With DFT (r2SCAN), we obtain for P substituting for Al at the Σ5 (210)[001] symmetric tilt grain boundary in L1_2-Al3Sc (X_Al substitutional at the GB, distance to GB plane 2.2 Å, one X atom per 1.12 nm²) (remark: not checked against measurements) a bulk-to-segregation-site energy difference for the solute, substitutional in bulk Al3Sc as reference (negative = exothermic segregation) of -0.97 eV.